{"compound": "freestanding HfO2 membrane with (011) faces and 8 cation layers, derived from the polar oIII polymorph (Pca2_1)", "system": "polar axis along c, N substituted for O on the positive face and F for O on the negative face, 1 of each per 37 Å² cell", "method": "HSE06 on r²SCAN+rVV10 geometries", "remark": "not checked against measurements", "surface energy (mean of both faces, relative to the crystal and free HF and NH3 and H2O at 0 K) [J m-2]": 1.70, "energy relative to the bulk monoclinic (P21/c) phase and free HF and NH3 and H2O at 0 K [meV per cation]": 565.2, "E_rel of the parent crystal (reference: bulk monoclinic P21/c) [meV per cation]": 72.4, "vacuum-level shift on going from the negatively to the positively polarised face [eV]": -0.15}
{"compound": "freestanding ZrO2 membrane with (001) faces and 2 cation layers, derived from the polar oIII polymorph (Pca2_1)", "system": "polar axis: c, cell area: 27 Å², adsorbed H2O: 2 per face, H⁺ moved from positive to negative face: 1", "method": "HSE06 on r²SCAN+rVV10 geometries", "remark": "not checked against measurements", "surface energy (mean of both faces, relative to the crystal and free H2O at 0 K) [J m-2]": -0.10, "excess energy over the bulk monoclinic (P21/c) polymorph and free H2O molecules at 0 K [meV per cation]": -16.4, "E_rel of the parent crystal (reference: bulk monoclinic P21/c) [meV per cation]": 62.7}